Computed values

Formula & Symmetry & System & Method & Remark & Result \\
\hline
BaPd3Si5 & C2/m & - & r2SCAN & - & volume 19.3 Å³/atom \\
monoclinic Zn3HfO5 (zinc hafnium oxide) & No. 7 & - & r2SCAN & - & volume 11.6 Å³/atom \\
tetragonal BaAgCuSiSe4 & No. 82 & - & DD-r2SCANH with spin-orbit coupling & - & difference between the lowest direct and fundamental band gaps (E_dir − Eg) in DD-r2SCANH 0.45 eV \\
tetragonal manganese molybdate (MnMoO4) & No. 113 & - & a test of r2SCAN+U's magnetic order (no splitting calculated) & not an altermagnet & HSE06-calculated average altermagnetic (AM) splitting of opposite-spin bands 0.000 eV \\
orthorhombic AlSn2Se5F & No. 25 & - & r2SCAN+rVV10 & - & net spin moment 0.00 μB per atom \\
trigonal Hf-V-Ru compound Hf2VRu3 & No. 164 & - & r2SCAN & - & ΔEf -0.61 eV atom⁻¹ \\
ZnNi3O4 & Pm-3m & - & r2SCAN+U & - & net spin moment 0.00 μB per atom \\
Mn3Pd & R-3m & (10-14) surface & r2SCAN & - & E_vac − EF 4.09 eV \\
monoclinic BaZr3O4N2 & No. 12 & - & r2SCAN & - & ΔEf -2.81 eV atom⁻¹ \\
orthorhombic ZnSnS (zinc tin sulfide) & No. 25 & - & r2SCAN+rVV10 & - & volume 21.7 Å³/atom \\
orthorhombic Fe-Co-Al compound FeCoAl2 & No. 74 & - & r2SCAN & - & formation energy ΔEcp relative to the most competing phases 18 meV per atom; DOS at EF 0.45 per eV per atom \\
hexagonal ordered Sr0.5Ca0.5AuAs (11-22) & No. 189 & - & r2SCAN+rVV10 & - & surface energy γ 0.83 J m-2 \\
cubic germanium(IV) sulfide (GeS2) & No. 227 & - & r2SCAN & - & net spin moment 0.00 μB per atom \\
Ba3MgO4 & Pmmm & - & r2SCAN & - & net spin moment 0.00 μB per atom \\
tetragonal Nb-Fe compound Nb2Fe & No. 139 & - & r2SCAN & - & net spin moment 0.28 μB per atom \\
trigonal MgNpRuO6 (magnesium neptunium ruthenium oxide) & No. 150 & - & r2SCAN & - & ρ 7.25 g/cm^3; formation energy ΔEcp relative to the most competing phases 44 meV per atom; cohesive energy (E_coh) 5.64 eV atom⁻¹ \\
Lu2Co3Ru & P63/mmc & - & r2SCAN & - & bulk modulus B0 141 GPa \\
tetragonal Co-Rh-Be compound Co2Rh3Be4 & No. 139 & double counting: fixed, bands: pbesol, kelvin: 600 & PBEsol+DMFT at 600 K with a fixed double counting, paramagnetic & - & band gap of the paramagnetic state from DMFT 0.0 eV; mass renormalisation factor within DMFT 1.88; DMFT Sommerfeld coefficient Cel/T per formula unit 59.5 mJ/(mol K²); maximum persistent local moment μ_loc (one Cartesian component, paramagnetic DMFT) 0.65 Bohr magnetons; largest instantaneous local magnetic moment along one axis from DMFT 1.54 Bohr magnetons \\
tetragonal BaV2Sb2 (barium vanadium antimonide) & No. 139 & - & r2SCAN & - & ρ 5.71 g/cm^3; formation energy ΔEcp relative to the most competing phases 117 meV per atom; cohesive energy (E_coh) 3.84 eV atom⁻¹; DOS at EF 0.48 per eV per atom \\
orthorhombic Zn2AuSbO6 & No. 24 & - & r2SCAN+rVV10 & - & net spin moment 0.00 μB per atom \\
tetragonal Sr2RuO6I & No. 129 & - & r2SCAN & the magnetic order is undecided & net spin moment 0.10 μB per atom \\
Zn3SnO5 & Pmma & - & r2SCAN+rVV10 & - & calculated E_gap 1.06 eV \\
tetragonal beryllium phosphide (Be3P2) & No. 142 & - & r2SCAN & - & bulk modulus B0 96 GPa \\
trigonal CuMgNiCoSe4 & No. 156 & - & r2SCAN+rVV10 & - & largest atomic magnetic moment 1.23 Bohr magnetons; magnetization 0.00 T; absolute spin polarisation at the Fermi level 0.00 %; E(lowest non-FM order) − E(FM) -30 meV per magnetic atom \\